Calculated properties

Compound	Space group	Case	Functional	Remark	Result
α-cristobalite SiO2(101) slab terminated by 2.4 Me3SiO and 2.4 OH groups per nm² of surface	-	O atom (in a molecule with no bond to the surface; bonded to H and S; donating an H bond to O) of intact adsorbed MeSO3H, coverage 0.61 × 10¹⁴ cm⁻²	r²SCAN+rVV10	one of several forms of this termination	bond length d(O-H) 1.00 Å; bond length d(O-S) 1.56 Å; donated H-bond length (H···O) 1.68 Å; height h above the top non-H atom of the adsorbate-free slab -1.3 Å
4H-SiC	P63mc	B on C's site next to Sc on Si's site, 4H polytype, charge 0, on the C site with 4 Si at 1.88 to 1.90 Å and the Si site with 4 C at 1.88 to 1.89 Å	r²SCAN	such values missed their lab check	ΔEB(C 1s) w.r.t. perfect bulk (initial-state approx., 1 atom, 3.6 Å from defect center) 0.40 eV
La_i in amorphous Y2Si2O7	-	averaged over the lowest-energy site in each cell	HSE06 on r²SCAN geometries	not checked against measurements; a learned potential made the glass	(3+/1+) level relative to the valence band maximum 4.11 eV
migration of Cl along a Σ3 [1-10](112) symmetric tilt grain boundary in fcc-Rh	-	-	PBEsol	the same calculation in r2SCAN missed its lab check	relative stability of substitutional Cl (energy above the lowest-energy Cl state there) 0.00 eV; substitutional chlorine–rhodium vacancy pair energy relative to the most stable chlorine state there 0.90 eV; relative energy of the Cl interstitial or interstitialcy, referenced to the most stable Cl state there 0.96 eV
vacancy-compensated, anion-doped Pca2₁ ZrO2 with C on 3.12% of anion sites and 3.12% of O sites empty	-	no applied stress or strain, modeled with a Zr32C2O60 cell	r²SCAN+rVV10	-	effective coordination number of zirconium 6.5; average bond length lav of Zr 2.148 Å; effective coordination number of oxygen 3.4; average bond length lav of O 2.147 Å; effective coordination number of carbon 3.9; average bond length lav of C 2.175 Å
B_i in amorphous Cu50Ta50	-	relaxed from the largest voids, site-averaged	RPBE on r²SCAN geometries	the same calculation in r2SCAN missed its lab check; a learned potential made the glass; single hops understate the barrier to diffusion	migration barrier of the lowest-energy single hop, relative to its starting site 0.82 eV
amorphous In-Ga-Zn-O (In:Ga:Zn = 2:3:1)	-	O atom (bonded to 1 In and 2 Ga; 2.79 Å from the defect) at an O vacancy holding two H (charge 0; as two H on metals; the missing O was bonded to 1 In, 2 Ga and 1 Zn; nearest metals Ga at 2.0 Å, Ga at 2.2 Å, In at 2.3 Å, Zn at 2.8 Å and Ga at 3.4 Å)	LAK on r²SCAN geometries	such values missed their lab check; a learned potential made the glass	electric quadrupole coupling constant C_Q of the O-17 nucleus 5.70 MHz
a bilayer of ZrSSe (S-Zr-Se from the bottom) on ZrS2 in AbC AcB stacking	-	sites lettered from the bottom, anions in capitals, strained to a common lattice	rev-vdW-DF2	not checked against measurements; sensitive to the choice of valence shells	interlayer spacing d (between the facing atomic planes) 2.989 Å
bare Au(100) slab	-	recoil ejection of Au from the surface, surface-normal outward recoil of the topmost Au (8 Au-Au bonds to the surface), lateral cell 1.35 nm², 0 K	r²SCAN+rVV10 on r²SCAN geometries	the same calculation in r2SCAN missed its lab check on differences between elements' cohesive energies	rigid dissociation energy for loss of neutral Au (no atoms relaxed) 4.35 eV
bixbyite yttria	-	Al_Y-O_i pair, charge -2, C1 symmetry, atom: the defect's Al, with 4 O as neighbours	r²SCAN	-	single-atom spring constant k_max along the stiffest direction with all other atoms clamped 25.3 eV/Å²; on-site force constant along the intermediate principal axis (all other atoms fixed) 24.7 eV/Å²; smallest eigenvalue of the on-site force-constant matrix with all other atoms held fixed 23.0 eV/Å²
zircon-type hafnium orthosilicate	-	Al_Si-P_Si pair, charge -1, spin 1/2, about C1 symmetry, nucleus: O with 1 P at 1.60 Å and 2 Hf at 2.20 to 2.33 Å, 1.6 Å from the atom with the most spin	HSE06	this charge is never the stable one	integrated p spin density inside the atomic PAW sphere 0.017 electrons
monoclinic HfO2	P21/c	Lu on Hf's site next to interstitial Cu, in its lowest form at each charge	r²SCAN	not checked against measurements	lowest principal value of the elastic dipole tensor for q = +2, EF = E_VBM (positive = expansive) 9.0 eV; elastic dipole P_mid (intermediate eigenvalue, positive for outward expansion of the crystal), charge +2, EF = VBM 14.2 eV; P1 in the +2 charge state for EF = Ev (elastic dipole principal values ordered P1 ≥ P2 ≥ P3, positive for dilatation of the crystal) 20.5 eV
gaseous WO2(NH2)2	-	name: diamidodioxotungsten	binary-encounter-Bethe (BEB) theory on G0W0 levels//ωB97X-D3(BJ)	not checked against measurements	total electron-impact ionization cross section at 100 eV 13.2 Å²; total electron-impact ionization cross section at 200 eV 11.0 Å²; total electron-impact ionization cross section at 500 eV 6.71 Å²; total electron-impact ionization cross section at 1000 eV 4.14 Å²
HfO2, tetragonal, S.G. P42/nmc, cation sites 6.25% Ca and 12.5% Ta	-	unstressed, disorder represented by a single Hf26Ta4Ca2O64 quasirandom cell	HSE06	not checked against measurements; the tetragonal cell is distorted, and is tetragonal only on average	shortest lattice parameter of the pseudocubic cell 5.069 Å; intermediate pseudocubic lattice parameter 5.088 Å; longest pseudocubic lattice parameter 5.317 Å
N dangling bond (backed by two Si) with added F near the interface of Si3N4 on the polar faces of Al0.25Ga0.75N	-	Si3N4/Al0.25Ga0.75N interface #2 (N-polar, (000-1)), 1.8 Å on the amorphous Si3N4 side	HSE06	one site in one model; a lower structure may be missing; the passivant doesn't stay bonded at the defect; the defect moves or rebonds away from this site; a nearby site is lower; a lower state of another sort isn't counted; this method missed its lab check	0/-2 CTL relative to the Al0.25Ga0.75N VBM 1.71 eV
amorphous gallium zinc oxide with an atomic Ga:Zn ratio of 1:2	-	O atom (bonded to 2 Ga and 1 Zn; 2.84 Å from the defect) at an O vacancy holding two H (charge 0; as two H on metals; the missing O was bonded to 1 Ga and 3 Zn; nearest metals Ga at 1.8 Å, Zn at 2.1 Å, Zn at 2.2 Å, Zn at 3.1 Å and Zn at 3.2 Å)	HSE06 on r²SCAN geometries	such values missed their lab check; a learned potential made the glass; includes a lasting rearrangement of the glass	electric quadrupole coupling constant C_Q of the O-17 nucleus 5.32 MHz
Ta5N6	P63/mcm	Os on Ta's site, the lowest of the inequivalent sites	PBEsol on r²SCAN geometries	not checked against measurements	heat of solution of osmium (references: bulk Os and bulk Ta) 3.95 eV
monoclinic (P21/c) ZrO2 with Sn on 6.25% of the cation sites	-	clamped to the polar phase's (111) plane at +2% biaxial strain, in its own lowest orientation, one quasi-random Zr30Sn2O64 cell	r²SCAN	not checked against measurements	total energy difference with respect to the Pca2_1 ferroelectric film -7.8 meV per formula unit
a-HfAl2O5	-	one triplet O2 molecule	rev-vdW-DF2 on r²SCAN+rVV10 geometries	not checked against measurements; a learned potential made the glass; the search can miss sites where the gas takes an electron or reacts; for the intact gas, which may also react with the glass; in some cells the gas is partly an ion, which semilocal DFT favours, or the barrier is only a lower bound for its path, or a lower path may be missing, or some of the gas's spin passes to the glass, or one of the path's saddles is unconfirmed, so the barrier may be too low, or what the saddle joins is unconfirmed, or the top is approximate, as no saddle converged, or another electronic state may be lower	gas permeation barrier, taken as the maximum insertion energy along the easiest path through the glass with respect to the free gas (median of 5 supercells) 3.54 eV; energy barrier for diffusion along the easiest path through the glass (highest point minus lowest-energy site, median of 5 supercells) 2.84 eV
tantalum mononitride	P-6m2	freestanding 1.3-nm-thick (0001)-oriented thin film, 9 atomic layers, Ta-terminated on both sides, ordered F adlayer of 6.7 atoms/nm² on the top surface, T = 300 K, transport along [1-100]	PBEsol + non-self-consistent spin-orbit coupling on rescaled r²SCAN geometries	not checked against measurements; a slightly lower magnetic state may exist; for the clean film: functionals differ widely on its moments	G_bal/G_bal,clean along the same crystal direction 0.577
(110) face of bare tantalum	-	ordered monolayer of the alcohol C10H5F17O (R-OH → RO* + ½ H2, R = 1H,1H,2H,2H-perfluorodecyl), surface density 3.72 molecules per nm², 2 in each cell	optB88-vdW on rev-vdW-DF2 geometries	not checked against measurements	average reaction energy per adsorbate (uncoated surface and gas as reference, negative = favourable) -3.35 eV
gaseous IrCl(CO)	-	name: carbonylchloroiridium	binary-encounter-Bethe (BEB) theory on G0W0 levels//ωB97X-D3(BJ)	not checked against measurements	total electron ionization (EI) cross-section maximum 12.8 Å²; electron energy at the peak of the ionisation cross section 75 eV
CaCuSn	Imm2	r2SCAN structure, axes a < c < b	LAK + Boltzmann transport with a constant mean free path	the same calculation in r2SCAN missed its lab check; so anisotropic that a polycrystal's value can lie far from the mean	ordinary RH at 295 K (H ∥ a, low-field limit, negative if electron-like) 4.25 ×10⁻¹⁰ m³/C; ordinary RH at 295 K (H ∥ b, low-field limit, negative if electron-like) 6.02 ×10⁻¹⁰ m³/C; low-field ordinary Hall coefficient RH at 295 K for B ∥ c 3.73 ×10⁻¹⁰ m³/C; orientation-averaged normal Hall coefficient at 295 K (low field, negative for n-type conduction) 4.67 ×10⁻¹⁰ m³/C
amorphous In-Ga oxide (In:Ga = 3:1)	-	In atom (bonded to 6 O; 2.82 Å from the defect) at interstitial H (charge +1; as a hydroxyl; nearest metals In at 2.4 Å, In at 2.6 Å, In at 2.6 Å, In at 2.8 Å and In at 2.9 Å)	HSE06 on r²SCAN geometries	such values missed their lab check, which had only other elements; a learned potential made the glass	quadrupole coupling constant C_Q of ¹¹⁵In -208 MHz
P atom replacing Mo at the coincident-lattice interface between tetragonal MoSi2(110) and the (0001) face of Ti	-	solute coverage 1 atom per 0.71 nm², 4:9 coincidence cell, 0.1° rotation, Ti strained 2.8% and 2.5%	RPBE	the same calculation in r2SCAN missed its lab check; an idealized interface, with no sites tried inside the Ti; the conductor would break within itself first	Rice-Wang change in cleavage work per impurity atom (negative when embrittling), impurity left on the MoSi2 side of the cleaved interface 0.48 eV
rocksalt magnesia	-	Mn_Mg, charge 0, spin 5/2, about Oh symmetry, nucleus: Mg with 6 O at 2.06 to 2.11 Å, 4.22 Å from the atom with the most spin, mean of 6 alike	r²SCAN on HSE06 geometries	-	²⁵Mg nuclear quadrupole coupling constant -1.97 MHz; spin density integrated over the atom's Voronoi cell 0.004 electrons
tetragonal (P42/nmc) Hf0.75Zr0.25O2 with Si on 6.25% of the cation sites	-	stress-free, one quasi-random Hf23Zr7Si2O64 cell	HSE06	the same calculation in r2SCAN+rVV10 missed its lab check; the tetragonal cell is distorted, and is tetragonal only on average; the cell is held, and may deform if free	orientationally averaged static dielectric constant, clamped cell 39.3; lowest eigenvalue of the clamped static dielectric tensor 19.9; intermediate principal value of the clamped static dielectric tensor 42.0; highest principal static relative permittivity at constant strain 56.0
hydrogen interstitial (H_i) in amorphous SnO2	-	site average	HSE06 (relaxed in HSE06)	a learned potential made the glass; not checked against measurements; only 4 of 18 sites gave a value; in r2SCAN it would probably ionise first at some sites; a larger cell would probably lower r2SCAN's barrier at some sites	easiest single-hop barrier for conversion of metal-bound hydrogen to hydroxyl, charge state -1 0.73 eV
otherwise H-terminated Si(110)	-	band of the antisymmetric deformation of CH3 bonded to Si (mixed with the antisymmetric deformation of CH3 bonded to Ga; 2 modes per cell) at the reacting site after the step Ga(CH3)3(g) → Ga(CH3)2* + CH3* (at two bonded surface atoms (bare Si and bare Si)), cell area 1.3 nm²	r²SCAN+rVV10	not checked against measurements; the product may have lower forms	IR band intensity per simulation cell (electric field along the surface normal) 2.0 km/mol
cation-codoped polar orthorhombic ZrO2 containing La (6.25% of cation sites) and Ta (6.25% of cation sites)	-	biaxially strained (0%) (001) film, single Zr28La2Ta2O64 SQS, coherent polarization reversal, O-crossing path through Pbcm (cation planes traversed)	r²SCAN	not checked against measurements	ferroelectric switching barrier 136.6 meV per formula unit; energy difference between the reversed and initial states at fixed dopant positions -0.4 meV per formula unit; switched charge density along c divided by two (Ps) 69.5 μC cm⁻²
second transition state for breaking the Hf-O bond between HfF3 and OSi(OH)3 with HF in water, in a cluster model of hafnium silicate	-	3 further explicit waters, etchant at 1 mol/L, a path on which the metal first binds the new group; at this point: H transfer	ωB97M-V/SMD//B3LYP-D4	-	Wiberg bond index of the Hf–O bond to the leaving group 0.40
amorphous In-Ga-Zn oxide (In:Ga:Zn = 1:2:1)	-	Ga atom (bonded to 4 O; 3.94 Å from the defect) at an O vacancy holding one H (charge -1; as H on metal; the missing O was bonded to 1 In, 1 Ga and 1 Zn; nearest metals Ga at 1.8 Å, Zn at 2.1 Å, In at 2.6 Å, Zn at 3.0 Å and Ga at 3.2 Å)	r²SCAN	not checked against measurements; a learned potential made the glass; it may ionize in a larger cell; metals trap two of the electrons, and in HSE06 such forms are almost never as stable as charge +1; without the cell's charged background, about 0.2 eV higher per unit of positive charge; with the core hole its sign may differ	initial-state Ga 1s core-level binding energy shift relative to the Ga average in the defect-free film -0.08 eV; ΔEB(Ga 1s, initial state) with respect to the same site in the defect-free cell -0.06 eV